rVV10 predicts that Nb2WTiSi4 (Pmm2) has a DOS within ~0.2 eV of EF of 0.496 states/eV per atom. r²SCAN+rVV10 gives Ni4TeS3 (Pm) (under uniaxial strain of +1.5% in the [100] direction) a DOS within ~0.2 eV of EF of 0.703 states/eV per atom, a strain energy of 1.131 meV/atom and an axial stress under uniaxial loading (tensile positive) of 1.299 GPa. SCAN+rVV10 predicts that CaRhGeSi2 (I4mm) has a DOS within ~0.2 eV of EF of 0.346 states/eV per atom. DFT-LDA gives Co2Pt2CuAl (P4mm) a DOS within ~0.2 eV of EF of 0.868 states/eV per atom, a DOS spin polarization near EF of -40.36 % and a largest atomic spin magnetic moment of 1.870 μ_B. r²SCAN predicts that MnPtNi4 (Cmmm) has a DOS within ~0.2 eV of EF of 0.718 states/eV per atom, a DOS spin polarization near EF of -49.72 % and a largest atomic spin magnetic moment of 3.798 μ_B. r²SCAN+rVV10 predicts that La3AuGa2 (P4/mmm) (-1.5% isotropic strain within the (001) plane) has a DOS within ~0.2 eV of EF of 0.804 states/eV per atom, a strain energy of 1.298 meV/atom and a mean in-plane stress (negative in compression) of -0.682 GPa. HSE12s predicts that Mo3Ag (P2/m) has a DOS within ~0.2 eV of EF of 0.481 states/eV per atom and a Fermi-surface average of vF of 5.079 10⁵ m/s. PBEsol+SOC predicts that FeCd2Ag (P4/mmm) ((001) plane strained biaxially by +3%, remaining dimensions unchanged) has a DOS within ~0.2 eV of EF of 0.616 states/eV per atom, a largest atomic spin magnetic moment of 2.680 μ_B and a largest single-atom μ_orb (magnitude) of 0.095 μ_B.